Calculated properties

With DFT (PBE), we obtain for Co2NiMnY2 (space group #51) (superlattice with a 1 + 1 repeat) a net magnetic moment μ of 0.5 μ_B/atom. Calculations on GaAlIn2P2As2 (space group #6) (superlattice with a 1 + 1 repeat) with HSE03 yield a calculated energy gap of 1.0 eV.